Q: What does r²SCAN give for Ta8N13 in Pmm2 (no spin)?
A: The average volume per atom is 13.0 Å³/atom.

Q: What does r2SCAN+rVV10 give for the (12-32) surface of MoB6O12 in R-3 (atoms: as cut)?
A: The ionization potential (semilocal DFT) is 8.12 eV and the electron affinity χ from a semilocal functional is 5.24 eV.

Task: estimate the the study of adsorption in HSE06+D4 (starting from r2SCAN's structures) result for the (001) surface of AlTiN2 in P4/mmm.
Answer: energy change on hydrogen adsorption using the HSE06 hybrid functional with Grimme's D4 dispersion -0.70 eV

Q: What does r²SCAN give for cubic perovskite AgNiF3?
A: The total magnetic moment per atom is 0.00 μB per atom.

Q: What does r²SCAN give for hexagonal CoNiP in P-62m?
A: The average volume per atom is 10.5 Å³/atom.

Q: What does r²SCAN give for orthorhombic CsAg2VSe3S in Ama2, No. 40?
A: The theoretical density is 4.64 g cm⁻³, the energy relative to competing phases is 2 meV/atom and the crystal binding energy relative to isolated atoms is 3.47 eV atom⁻¹.

Q: What does r2SCAN+rVV10 give for tetragonal LiMg2InTe4 in I-42m, No. 121?
A: The average volume per atom is 33.3 Å³/atom.

Task: estimate the LAK result for trigonal Sr13Ca27Al2P28 in P3, No. 143.
Answer: E_form -1.24 eV atom⁻¹